When O-site vacancy in amorphous quaternary In–Ga–Zn–O, In:Ga:Zn = 4:2:3 (number of atoms: 168, sample index: 3) is calculated with r2SCAN (remark: a learned potential made the glass; not checked against measurements), the average relative energy across all O sites, each only locally relaxed, with the most stable configuration found as zero, charge +2 is 1.56 eV and the standard deviation of the energy over all O sites at charge +2, each only locally relaxed is 0.77 eV.
We ran r2SCAN on a Ga atom (bonded to 5 O; 3.27 Å from the defect) at interstitial H (charge -1; as H on metal; nearest metals Ga at 1.6 Å, Ga at 2.6 Å, Ga at 3.1 Å, Ga at 3.2 Å and Ga at 3.3 Å) in amorphous In-Ga-O with In:Ga = 1:5 (remark: such values missed their lab check; a learned potential made the glass; usually not the lowest form at this charge) and found that its ⁷¹Ga NMR quadrupolar coupling parameter C_Q is 16.9 MHz and its electric field gradient asymmetry parameter is 0.33.
We ran transition-state theory on HSE06-D3(BJ)//r2SCAN+rVV10 on the reaction O-H* + SiH3(NSi2H6) → O-SiH2(NSi2H6)* + H2 on model SiOCH: methylated a-SiO₂, 2.8 Si-CH₃ nm⁻², 1.4 OH nm⁻² (1.45 nm² supercell, gas pressure 10 Pa) (remark: r2SCAN+rVV10 missed its lab check on sticking probabilities; one patch of a glass that a learned potential made; the slab may have a lower form; with estimated vibrations) and found that its log10 of the first-order rate constant for reaction of the adsorbed species, in s⁻¹, at 250 °C is -1.2.
We ran LDA on perovskite BaTiO3 with 4 Ca for Ba in 8 formula units (one quasi-random cell, stress-free, space group Pmm2, pseudocubic axes a ≤ b ≤ c) (remark: the same calculation in PBEsol on the r2SCAN+rVV10 structure missed its lab check) and found that its electronic contribution to the permittivity along a is 6.20, its ε_∞ along b is 6.20 and its high-frequency dielectric constant along c is 5.54.
When the polar Pca2₁ phase of ZrO₂ with 12.5 cat.% La and compensating vacancies on 3.12% of O sites (no applied stress, random alloy modelled by one Zr₂₈La₄O₆₂ SQS, single-domain, axis convention: 1 the longest axis, 3 parallel to P on the fluorite-referenced branch) is calculated with LDA (remark: not checked against measurements; the polar phase is strongly distorted; functionals disagree widely), the piezoelectric charge constant d33 is -2.1 pm/V and the thin-film piezoelectric coefficient d33,f along c, substrate-clamped is -0.46 pm/V.
When one H2O molecule in amorphous SiOₓ with x = 1.75 (modelled as Si40O70) (at one cell's lowest site, centred 2.84 Å from the nearest atom of the undisturbed glass, closest contact H to O 2.13 Å, at rest) is calculated with r2SCAN+rVV10 (remark: the glass is a bond-switching model), the highest harmonic eigenfrequency of the guest with the glass immobilised is 3810 cm^-1, the 2nd highest harmonic frequency of the guest (host atoms fixed) is 3710 cm^-1, the 3rd highest harmonic frequency of the guest (host atoms fixed) is 1610 cm^-1, the 4th highest harmonic vibrational wavenumber of the guest in the rigid glass is 480 cm^-1, the 5th highest harmonic vibrational wavenumber of the guest in the rigid glass is 430 cm^-1 and the 6th highest harmonic vibrational wavenumber of the guest in the rigid glass is 230 cm^-1.
When the reaction GeH4(g) → GeH3* + H* (dissociative adsorption; GeH3 goes to the Ge atom and H to the Si atom) at neighbouring atoms of two dimers in one row (bare Si and bare Ge) on clean (001) surface of silicon with 2×1 periodicity (cell cross-section 2.36 nm² parallel to the surface) is calculated with transition-state theory on r2SCAN+rVV10 (remark: this method missed its lab check on barriers; a state with two lone dangling bonds may have a lower, spin-polarized form), the log10 k_ads→TS (k in s⁻¹) at 800 °C is 10.1 and the log10 k_ads→TS (k in s⁻¹) at 1000 °C is 10.5.
We ran ωB97X-D3(BJ) on gaseous TaCl5(thf) (name: pentachloro(tetrahydrofuran)tantalum) and found that its vibrational zero-point energy is 3.467 eV.
When an B interstitial located at the Sigma 5 (210)[001] symmetric tilt boundary in L12-ordered Al₃Sc (one solute per 1.12 nm² of boundary area) is calculated with r2SCAN (remark: not checked against measurements), the Rice-Wang change in cleavage work per impurity atom (negative when embrittling), impurity at its minimum-energy site on either cleaved surface is -0.18 eV, the Δ(2γ_int), solute at its most stable site on either fracture surface is -0.03 J/m2 and the ΔE_seg,surf vs interstitial site in bulk Al₃Sc, most stable site on either fracture surface, negative if bound is -1.07 eV.
We ran DD-RSH-CAM on Pd replacing Si in alpha-silicon nitride (6c Wyckoff site, 4 N neighbors, mean distance 1.74 Å) (remark: less sure for a partly filled d or f shell; a charge may not be stable; the carriers may be the host's own) and found that its (+/2+) thermodynamic transition level above the valence band edge is 0.14 eV and its (+/2+) thermodynamic transition level below the conduction band edge is 7.11 eV.
When the gas-phase reaction MoCl5 + SiF(OH)(OSiH3)2 → Mo(OSiF(OSiH3)2)Cl4 + HCl (second reactant: a molecular model of a silanol beside a fluoride; surface modeled: silica) is calculated with PW6B95-D3(BJ)//ωB97X-D3(BJ) (remark: not checked against measurements), the ΔH_rxn at 298 K is -40.7 kJ mol⁻¹.
When the aqueous conversion of [In(C2H7NO)(H2O)4]³⁺ (octahedral, singlet, ligand bound by 1 alcohol OH and 1 amine N, protonated at coordinated alcohol O) to [In(C2H8NO)(OH)(H2O)4]³⁺ (octahedral, singlet, ligand bound by 1 alcohol OH, protonated at amine N and coordinated alcohol O) (balanced by liquid water; ligand, in any protonation state: ethanolamine) is calculated with ωB97M-V/SMD//B3LYP-D4 with no outer waters (remark: not checked against measurements), the standard Gibbs energy change at 25 °C is 6.8 kJ mol⁻¹.
When the gas-phase dissociative ionization e⁻ + RhCp(C2H4)2 → RhCp(C2H4)⁺ + C2H4 + 2 e⁻ is calculated with r2SCAN-D4//ωB97X-D3(BJ) (remark: not checked against measurements), the thermochemical threshold at 0 K is 8.40 eV.
We ran r2SCAN+rVV10 on SF6 adsorbed on bare W(110) (coverage 0.88 per nm², intact) (remark: at best metastable, as a reacted form is lower in r2SCAN+rVV10) and found that its sum of the net atomic Bader charges over the adsorbate is -0.08 e and its work function change upon adsorption is -0.17 eV.
When Ni adatom on a free-standing 1H-MoS₂ monolayer with two neighbouring V_S2 column vacancies, top and bottom S missing in each (adsorbed state, relaxed) is calculated with r2SCAN+rVV10, the net Bader charge of Ni is 0.04 e, the m_Hirshfeld(Ni) is 0.00 Bohr magnetons, the net magnetic moment (spin) is 0 Bohr magnetons and the closest Ni–Mo distance is 2.39 Å.
We ran r2SCAN+rVV10 on r2SCAN geometries on an interstitial Cu in organosilicate glass (SiCOH) with CH₂ making up a quarter of the inter-silicon bridges (charge -1, Fermi level at the gap centre, ⟨lowest-energy site⟩ averaged over the simulation cells) (remark: not checked against measurements; the glass is a bond-switching model) and found that its E_sol (ref. bulk Cu) is 3.27 eV and its incorporation energy relative to an isolated Cu atom is -0.86 eV.
When gaseous Mg(allyl) (name: (allyl)magnesium) is calculated with ωB97M-V//ωB97X-D3(BJ), the Mg 3s character of the vertically ionized orbital is 82 %, the C 2p character of the vertically ionized orbital is 9 %, the fraction of the vertically ionized orbital outside the occupied free-atom shells is 7 % and the RMS radius of the orbital vacated by vertical ionization is 1.9 Å.
When the Si_C defect near the polar-face SiO₂/4H-SiC interface (Si-coordinated site (CN = 4) in 4H-SiC, d = 1.1 Å from interface 1, (0001) Si face in contact with SiO₂) is calculated with HSE06 (remark: one site in one model; one charge is only metastable; this method missed its lab check; includes rebonding), the vertical (+2 → +1) level relative to the valence band maximum of 4H-SiC is 1.66 eV, the E(q = +1, geometry of q = +2) − E(q = +1, relaxed geometry) is 1.82 eV and the mass-weighted displacement ΔQ between charge states +2 and +1 is 6.9 amu^½ Å.
We ran RPBE//rev-vdW-DF2 on the reaction Ni(CO)4* → Ni(CO)3* + CO* on Al/Ni-terminated NiAl(110) precovered with 2.1 C2H5 per nm² (0.94 nm² of surface per periodic cell) (remark: an adsorbed state may be short-lived; no saddle was found on the path; the top lies below the separated reactants or products) and found that its maximum energy along the proposed reaction path, relative to the adsorbed reactant is -0.01 eV.
We ran HISS on Os on Ga's site in InGaZnO4 (space group P2/m) (with its cations ordered, net spin 1 μB at charge +2 and 0 μB at charge +1) (remark: the spin is unsure; such barriers missed their lab check, and real ones can be far lower) and found that its classical electron capture barrier at charge +2 from the configuration coordinate diagram is 0.10 eV, its electron capture barrier from Marcus theory (initial charge state +2) is 0.11 eV and its Marcus hole-capture barrier, q = +1 is 0.43 eV.
We ran ωB97M-V/SMD//B3LYP-D4 on the second intermediate in the aqueous cleavage of the Al-O bond of Al(OH)2(H2O)-OAl(OH)2(H2O) (a cluster model of Al2O3) by HO2⁻ (keeping its O-O bond) (3 further explicit waters, etchant at 1 mol/L, a path on which the metal first binds the new group; at this point: with the bond whole and a new group other than water on the metal) and found that its Wiberg bond order (WBO) of the aluminum–oxygen bond to the leaving group is 0.59, its intrinsic atomic orbital partial charge on the central aluminum atom is 1.49 e and its net atomic charge of the leaving O from IAO population analysis is -1.11 e.
When the gas-phase dissociation SiMe3(StBu) → SiMe3 + StBu is calculated with B2GP-PLYP-D3(BJ)//ωB97X-D3(BJ) (remark: not checked against measurements), the BDE(0 K) is 3.81 eV.
When the gas-phase dissociative electron attachment e⁻ + IrCp(CNMe) → Ir(CNMe)⁻ + Cp (CNMe: methyl isocyanide) is calculated with ωB97M-V//ωB97X-D3(BJ) (remark: not checked against measurements; a ground state's spin is unsure), the thermochemical threshold at 0 K is 2.63 eV.
We ran r2SCAN+rVV10 on P replacing N in hexagonal boron nitride and found that its closest phosphorus–boron distance, charge state -2 is 1.85 Å and its displacement of P from the lattice site in charge state -2 is 1.24 Å.
We ran HSE06 on r2SCAN+rVV10 geometries on Cr-substituted wurtzite AlN (16.7% cation-site substitution) (stress-free, single Al₄₀Cr₈N₄₈ special quasirandom structure, collective polarization reversal through the hexagonal-BN-like intermediate) (remark: an electronic state is unsure) and found that its theoretical bandgap energy (at the transition state) is 2.1 eV.
We ran HSE06 on Mo on Se's site in free-standing monolayer 2H-WSe2 (remark: such sites, shapes and spins missed their lab check) and found that its overall spin moment when the charge is +1 is 1 Bohr magnetons, its nearest-neighbor distance of the Mo atom (to W) in the +1 charge state is 2.54 Å, its net Bader charge of Mo in the +1 charge state is 0.50 e, its overall spin moment when the charge is 0 is 2 Bohr magnetons, its nearest-neighbor distance of the Mo atom (to W) in the 0 charge state is 2.61 Å and its net Bader charge of Mo in the 0 charge state is 0.44 e.
We ran r2SCAN on interstitial O in amorphous In-Ga-Zn oxide (In:Ga:Zn = 2:1:2) (at a site where it rests at charge 0 as a peroxide ion, with O bonded to Ga at 2.12 Å, In at 2.23 Å, and O bonded to Ga at 1.94 Å, Zn at 1.97 Å) (remark: a learned potential made the glass; not checked against measurements, and a related check on crystals missed; the RPA puts such levels lower in energy; one site in one model) and found that its (2-/0) thermodynamic transition level below the conduction band edge is 0.56 eV.
We ran scalar-relativistic r2SCAN on a free pair of neutral strontium and technetium atoms (lowest electronic state found, relative to the separated-atom limit) (remark: not checked against measurements; r2SCAN's free Tc atom has a configuration that isn't the lowest in CCSD(T)) and found that its pair potential V(r) at r = 1 Å is 192.2 eV, its pair potential V(r) at r = 1.1 Å is 120.5 eV, its pair potential V(r) at r = 1.2 Å is 76.03 eV, its pair potential V(r) at r = 1.3 Å is 48.09 eV, its pair potential V(r) at r = 1.4 Å is 29.89 eV and its pair potential V(r) at r = 1.5 Å is 18.20 eV.
When layered hexagonal (held flat) AlN with Lu on 33.3% of the cation sites (clamped to the wurtzite phase's (0001) plane at +3% biaxial strain, one quasi-random Al32Lu16N48 cell) is calculated with LDA (remark: not checked against measurements), the total energy difference with respect to the wurtzite-phase film is 119.5 meV per formula unit.
We ran optB88-vdW//rev-vdW-DF2 on the reaction Al(CH3CH(CH2)CH3)3* → Al(CH3CH(CH2)CH3)2* + CH3CH(CH2)CH3* on Al-terminated θ-CuAl2(001) precovered with 2.7 CH3CH(CH2)CH3 per nm² (1.83 nm² cell) (remark: the same calculation in rev-vdW-DF2 missed its lab check on clean surfaces' barriers; the layer rearranges into a higher form than its reference, and a lower one may exist; it may split as it lands; the search may have missed a lower arrangement of the layer; no saddle, as the path falls straight to the products) and found that its maximum energy along the proposed reaction path, relative to the adsorbed reactant is 0.20 eV.
We ran ωB97M-V//ωB97X-D3(BJ) on vapor-phase Mo(OH)₄ splitting into neutral Mo(OH)₃ and OH fragments (remark: not checked against measurements) and found that its BDE(0 K) is 3.58 eV.
When a surface Ru atom (bonded to 9 Ru, and to O and C of the adsorbate; 1.2 Å below the adsorbate-free surface's top heavy atom; one of 2 alike) beside reacted Cr(CO)6 (split into C5CrO5 (on Ru) and CO (on Ru)) on Ru(0001) surface with a 1/4 ML p(2×2) oxygen adlayer in hcp hollow sites (surface coverage 0.99 nm⁻²) is calculated with r2SCAN ΔSCF on r2SCAN+rVV10 geometries (remark: its lab check passed, but had no case like this; other products may be lower), the Ru 3d5/2 BE (vs. E_F, one-point calibration to experiment) is 279.82 eV, the Ru 3d5/2 CLS relative to the substrate component is -0.18 eV, the initial-state term of ΔE_B(Ru 3d5/2) relative to the substrate line is -0.16 eV and the final-state component of the Ru 3d5/2 CLS (referenced to the substrate line) is -0.02 eV.